Computed values

KMgCuS2 [P2/c], neutral antisite Cu on the Mg sublattice, 40-atom cell, from the pure elements; DFT-PBEsol (remark: doubtful: it relaxed to a cell whose proportions differ from the given one's by over 8%); E_f 2.72 eV
Mn3Ni [Fmmm], Al substituting for Ni, 1 in 8; DFT-r2SCAN (remark: doubtful); DOS near EF (about ±0.4 eV) 0.624 states/eV per atom; spin polarisation near the Fermi level -29.91 %; net spin magnetisation per cell 62.29 Bohr magnetons; largest single-site spin moment (m_max) 3.781 Bohr magnetons
Hf2Zr2V3Fe3W2 [R3m]; MACE-MPA-0 (machine-learned potential); ΔHf -0.12 eV atom⁻¹
Ti5ZnGa2 [I4/mmm]; DFT-PBEsol; DOS near EF (about ±0.2 eV) 0.930 states/eV per atom; Voigt–Reuss–Hill shear modulus 63.01 GPa; Hill Young's modulus EH 161.6 GPa; elastic stiffness c11 187.5 GPa; elastic stiffness c12 83.33 GPa; elastic stiffness c13 100.9 GPa
MgFe6Ge4, (0001) surface slab, about 13 Å thick (on the ordered crystal's own axes), with Sn for the outermost Ge; DFT-PBEsol; workfunction 4.34 eV
Y4AsP2 [P21/m], Ta substituting for Y (next to 4 P), 1 in 16; DFT-r2SCAN; lattice parameter a 3.925 angstrom; b-axis length 13.33 angstrom; c-axis lattice parameter 6.759 angstrom; mean dopant–neighbour distance over the 4 closest atoms 2.584 angstrom; ΔV/V (per-atom volumes) -2.038 %
Ta10Ge7 [P-31m]; DFT-PBEsol; ΔHf -0.37 eV atom⁻¹
ScGaO3 [C2/c], (001) surface, 7.9 Å film; DFT-HSE06; computed bandgap 4.60 eV
ordered BaSn0.5Ge0.5 [P2_1/m]; DFT-PBEsol; DOS near EF (about ±0.4 eV) 0.508 states/eV per atom
Sr3Ca4Zn [P4/mmm], (110) face, 5.5 Å film; DFT-r2SCAN; mean nearest-neighbor separation 3.619 angstrom; height difference between the highest and lowest nuclei in the film 3.051 angstrom; closest atom–atom distance 3.015 angstrom
YSeO3F [P2_1/m], (010) face, 3.5 Å film; DFT-PBEsol; electron affinity χ 2.61 eV
BaSrPd2P2 [P-3m1]; DFT-r2SCAN; DOS near EF (about ±0.4 eV) 0.520 states/eV per atom
Cs2TeO2F4 [C2/m], Cl-on-O substitution, 1 in 8; ωB97X (remark: doubtful); computed largest gap near EF 6.712 eV
ordered Ge0.9375Si0.0625 [P1], neutral Ge vacancy defect (site 11 of 15), 32-atom cell, Ge-rich; DFT-PBEsol (remark: doubtful); E_f 2.11 eV
Ba2Ru3O10 [P-1], neutral O vacancy defect (site 2 of 4), 30-atom cell, from the pure elements; SevenNet-l3i5 (machine-learned potential); E_f 0.89 eV
La3ZnIn2 [P4/mmm], (101) face, 10.8 Å film; WC; computed bandgap 0.00 eV
Bi3InSe6 [P2_1/m], Cd-on-Bi substitution (site 1 of 3), 16.7% Cd; DFT-PBEsol (remark: doubtful); net spin magnetisation per cell 0.228 Bohr magnetons; largest single-site spin moment (m_max) 0.107 Bohr magnetons
In2Ga6Se7S [Cm]; r2SCAN+D4; volume per atom 25.7 A^3/atom
MgCd2Te3 [Cc]; DFT-HSE06; average distance from Te to its 4 nearest neighbors 2.827 angstrom
AuInTe2 [I-42m], (001) face, 20.7 Å film; DFT (LDA) (remark: doubtful: it includes the strain energy of another functional's geometry); E_surf 0.12 J m-2
RhNiCuGa [F-43m], (110) face, 8.2 Å film; DFT-PBEsol; workfunction 4.96 eV
Sc4GeO8 [C2/m], (110) surface, 8.9 Å film; DFT-HSE06; electron affinity χ 1.47 eV
BaHBr2 [P2/m], neutral H vacancy, 32-atom cell; sX-LDA; computed largest gap near EF 4.131 eV; computed HOMO-LUMO gap 4.131 eV; net spin magnetisation per cell 1 Bohr magnetons; largest single-site spin moment (m_max) 0.376 Bohr magnetons
Ti2In3 [P4/m], Zr substituting for Ti, 1 in 12; DFT-HSE06; DOS near EF (about ±0.4 eV) 0.439 states/eV per atom
K2PbHgCl6 [R3], Rb substituting for K (site 2 of 2), 1 in 6; optB88-vdW (remark: doubtful: it includes the strain energy of another functional's geometry); energy of substitution -0.07 eV
Cd3Zn2S2Te3 [Imm2], (100) face, 8.6 Å film; DFT-PBEsol; ionisation energy 5.13 eV
TaNb6 [I4/mmm], (100) face, 4.9 Å film; HISS; DOS near EF (about ±0.2 eV) 0.697 states/eV per atom
CaIr2Sn2 [Cmme]; HSE03; DOS near EF (about ±0.4 eV) 0.400 states/eV per atom
HfTiNi2Si2 [R3m]; MACE-MPA-0 (machine-learned potential); ΔHf -0.74 eV atom⁻¹
Sr2ZrGeO6 [Fm-3m]; r2SCAN+D3(BJ)-ATM; computed largest gap near EF 4.864 eV; computed HOMO-LUMO gap 4.864 eV
Tl2HgSe2 [Pbam]; DFT-PBEsol; bulk modulus B 19 GPa
post-perovskite NaZnF3, neutral F vacancy defect (site 2 of 2), 30-atom cell, from the pure elements; DFT-HSE06 (remark: doubtful: it includes the strain energy of another functional's geometry); E_f 5.71 eV